| Formula | Case | Functional | Remark | Free energy of adsorption with harmonic vibrational contributions at 200 °C and 10 Pa [eV] | Free energy of adsorption with harmonic vibrational contributions at 300 °C and 10 Pa [eV] | Free energy of adsorption with harmonic vibrational contributions at 400 °C and 10 Pa [eV] |
|---|---|---|---|---|---|---|
| NH3/Ir(111) | - | RPBE//rev-vdW-DF2 | the same calculation in rev-vdW-DF2 missed its lab check on binding energies | 0.43 | 0.65 | 0.87 |
| cyclic C(CHCH3)CHCHCHCH adsorbed on the Rh(111) surface | - | optB88-vdW//rev-vdW-DF2 | the same calculation in rev-vdW-DF2 missed its lab check on binding energies | -2.03 | -1.73 | -1.42 |
| CH3F* on the Si-terminated hexagonal MoSi2(10-11) surface | - | r2SCAN+rVV10//rev-vdW-DF2 | the same calculation in rev-vdW-DF2 missed its lab check on binding energies | 0.72 | 0.91 | 1.09 |
| SiH3N(CH3)2 adsorbed on Si-terminated Mo5Si3(110) | - | r2SCAN+rVV10//rev-vdW-DF2 | the same calculation in rev-vdW-DF2 missed its lab check on binding energies; some starts fell apart, so it may be short-lived | -0.34 | -0.07 | 0.20 |
| CO2 adsorption on Ru/Si-terminated CsCl-type RuSi(110) | - | rev-vdW-DF2 | this method missed its lab check on binding energies | 0.78 | 0.97 | 1.15 |
| CH3C(CH3)O adsorbed on Si/Ti-terminated Ti5Si3(0001) | - | r2SCAN+rVV10//rev-vdW-DF2 | the same calculation in rev-vdW-DF2 missed its lab check on binding energies; run without spin, with rev-vdW-DF2's change with spin added; the program warned about an electronic state | -1.50 | -1.22 | -0.94 |
| molecularly adsorbed 1,3-cyclopentadiene on W(110) | - | optB88-vdW//rev-vdW-DF2 | the same calculation in rev-vdW-DF2 missed its lab check on binding energies | -1.08 | -0.80 | -0.52 |
| Al(Me-amd)Cl2 adsorbed on Al/Ni-terminated NiAl(110) | Me-amd: N,N'-dimethylacetamidinate | r2SCAN+rVV10//rev-vdW-DF2 | the same calculation in rev-vdW-DF2 missed its lab check on binding energies | -0.10 | 0.21 | 0.52 |
| Ir(acac)3 adsorbed on Si-terminated IrSi(011) (axes b < a < c) | acac: acetylacetonate | rev-vdW-DF2 | this method missed its lab check on binding energies | -0.27 | 0.09 | 0.44 |
| CH2NH adsorbed on Si-terminated PtSi(011) (axes b < a < c) | - | RPBE//rev-vdW-DF2 | the same calculation in rev-vdW-DF2 missed its lab check on binding energies | -0.17 | 0.09 | 0.35 |
| NO/Mo(111) | - | optB88-vdW//rev-vdW-DF2 | the same calculation in rev-vdW-DF2 missed its lab check on binding energies | -2.24 | -1.98 | -1.73 |
| cyclo[CH2CH2CH2CHCH] adsorbed on Co/Si-terminated CoSi2(110) | - | rev-vdW-DF2 | this method missed its lab check on binding energies | 0.00 | 0.29 | 0.56 |
| MoBr3 on the Si-terminated (110) surface of Mo3Si | - | rev-vdW-DF2 | this method missed its lab check on binding energies | -3.16 | -2.86 | -2.58 |
| NiCp(NO) adsorbed on Si-terminated NiSi2(111) | - | rev-vdW-DF2 | this method missed its lab check on binding energies | -0.23 | 0.04 | 0.30 |
| HCl(ads) on β-Mo2N(001) (Mo/N-term.) | - | rev-vdW-DF2 | this method missed its lab check on binding energies; some starts fell apart, so it may be short-lived | 0.53 | 0.72 | 0.92 |
| Al(N(CH3)2)2Cp adsorbed on Al-terminated Al3Ti(110) | - | rev-vdW-DF2 | this method missed its lab check on binding energies | -1.03 | -0.69 | -0.35 |
| AlFI2 on the Al-terminated (110) surface of Al3Ta | - | RPBE//rev-vdW-DF2 | the same calculation in rev-vdW-DF2 missed its lab check on binding energies | -0.34 | -0.06 | 0.21 |
| atomic F adsorbed on Al/Ir-terminated IrAl(110) | - | optB88-vdW//rev-vdW-DF2 | the same calculation in rev-vdW-DF2 missed its lab check on binding energies | -3.61 | -3.41 | -3.21 |
| CH3C(CH2)NH2/Co(0001) | - | optB88-vdW//rev-vdW-DF2 | the same calculation in rev-vdW-DF2 missed its lab check on binding energies | -0.04 | 0.25 | 0.54 |
| NH3 adsorbed on the (010) surface of NiSi with mixed Ni/Si termination (lattice parameters b < a < c) | - | RPBE//rev-vdW-DF2 | the same calculation in rev-vdW-DF2 missed its lab check on binding energies | 0.59 | 0.82 | 1.05 |
| Al(CH3CH(CH2)CH3)2(CH2CHCH2) adsorbed on Al/Co-terminated CoAl(110) | - | rev-vdW-DF2 | this method missed its lab check on binding energies; a bond is so stretched that an adsorbate may be little more than its pieces; the program warned about an electronic state; some starts fell apart, so it may be short-lived | -1.69 | -1.38 | -1.07 |
| AlH(CH3)2 on the Al-terminated (100) surface of RuAl | - | r2SCAN+rVV10//rev-vdW-DF2 | the same calculation in rev-vdW-DF2 missed its lab check on binding energies | -0.79 | -0.50 | -0.22 |
| AlCl2I on Al-terminated θ-CuAl2(001) | - | optB88-vdW//rev-vdW-DF2 | the same calculation in rev-vdW-DF2 missed its lab check on binding energies | -0.77 | -0.51 | -0.25 |
| HN(CH3)2 adsorbed on Si-terminated MnP-type RhSi(011) (axes b < a < c) | - | RPBE//rev-vdW-DF2 | the same calculation in rev-vdW-DF2 missed its lab check on binding energies | 0.50 | 0.76 | 1.01 |